Computed values

Q: What does HSE06, on the structure from r2SCAN+U give for MgNi9O10 (P-1, no. 2)?
A: The electronic permittivity is 4.85.